## double perovskite Sr2CoNbO6 in Fm-3m
r2SCAN+U results
vibrational free energy (50 K): 64 meV/atom
vibrational free energy (100 K): 63 meV/atom
vibrational free energy (200 K): 54 meV/atom
vibrational free energy (298 K): 36 meV/atom
vibrational free energy (600 K): -52 meV/atom
vibrational free energy (1000 K): -225 meV/atom